Calculated properties

compound  case  functional  remark  result
H/Si(001)-(2×1) (fully covered apart from the reacting sites)  band of the wag of SiH2 bonded to Cl and Ge (one mode per cell) at the reacting site after the step SiH2Cl2(g) → SiH2Cl* + Cl* (at the two atoms of one dimer (bare Si and bare Ge)), 2.4 nm² cell  PBEsol  not checked against measurements; the product may have lower forms; rough, from few k-points  infrared intensity (per cell, summed over both in-plane directions) 61 km/mol
α-cristobalite SiO₂(101) slab bearing 4.9 single silanols (≡Si-OH) per square nanometer of surface  band of the Hf-Cl stretch of Cl bonded to Hf (one mode per cell) at the reacting site after the step O-HfCl3* + H2O → O-HfCl2(OH)* + HCl (earlier: HfCl4 binds at O-H and loses Cl as HCl), 1.6 nm² cell  rev-vdW-DF2  not checked against measurements; the product may have lower forms; less sure, as it couples to atoms that were held  infrared intensity (per cell, field normal to the surface) 34 km/mol
β-Si₃N₄(0001) with NH₂ and NH coverages of 6.0 and 6.0 nm⁻²  band of the antisymmetric deformation of CH3 bonded to N (8 modes per cell) at the reacting site after the step N-H* + HfCp(NMe2)3 → N-Hf(C5H5)(NMe2)2* + HNMe2, 1.5 nm² cell  PBEsol  not checked against measurements; the product may have lower forms  infrared intensity (per cell, field normal to the surface) 35 km/mol
pristine Ge(001)(2×1)  band of the bend of GeH bonded to three Ge (2 modes per cell) at the reacting site after the step Si2H6(g) → Si2H5* + H* (at neighbouring atoms of two dimers in one row (bare Ge and bare Ge)), 2.6 nm² cell  rev-vdW-DF2  not checked against measurements; the product may have lower forms  infrared intensity (per cell, field normal to the surface) 0.2 km/mol